When MgSnSeO6 [P312] is calculated with r²SCANh, the theoretical minimum direct band gap is 3.478 eV. When KAlO2 [P-3m1, trigonal] is calculated with PET-MAD-S 1.6 (machine-learned potential), the mean phonon thermal conductivity κph at a temperature of 300 K is 13.56 W/m-K, the phonon thermal conductivity perpendicular to the c-axis at room temperature is 14.90 W/m-K, the c-axis component of the lattice thermal conductivity tensor at room temperature is 10.88 W/m-K and the κl,avg (300 K, no isotope scattering) is 13.64 W/m-K. We ran r2SCAN meta-GGA on TlRbSe [F-43m, cubic] and found that its conduction-band effective mass is 0.61 m0. When CaMg5Se6 [C2/m, monoclinic] ((100) biaxial strain, ε = +0.5%) is calculated with HSE06 hybrid DFT, the theoretical minimum direct band gap is 3.296 eV.